First-principles data

formula	symmetry	theory	maximum polar LO phonon wavenumber [cm⁻¹]
In2Mg3S6	R3, rhombohedral	r2SCAN and r2SCAN+rVV10	429
RbWO8P2	P21/c, monoclinic	r2SCAN+U and HSE06	1300
RuFeBa4O8	Cmmm, orthorhombic	r2SCAN+U and HSE06	640
MoInO4	P21/c, monoclinic	r2SCAN+U and HSE06	815
La2BaF8	C2/m, monoclinic	r2SCAN	462
K3GdB6H24	P21/c, monoclinic	r2SCAN and HSE06	2502
BeZn3S4	I-42m, tetragonal	r2SCAN	551
AlScMgO4	R3m, rhombohedral	r2SCAN	811
NiMgO2	P4/mmm, tetragonal	PBEsol+U	634
AlIn3Sb4	I-42m, tetragonal	r2SCAN and r2SCAN+rVV10	309
TaN	I41md	r2SCAN	579
MnCu2GeS4	I-42m, tetragonal	r2SCAN and HSE06	387
Ca2AsPO7	Cm, monoclinic	r2SCAN	1139
SnFeSbO6	P42nm, tetragonal	r2SCAN+U and HSE06	765
BaAs2P	C2/m	r2SCAN and r2SCAN+rVV10	339
ZrSe2S	P21/m, monoclinic	r2SCAN and r2SCAN+rVV10	356